First-principles data

PtAu (Cmmm) (3 + 3 superlattice) was studied in DFT-PBE, where its volume equals 17.0 Å³/atom.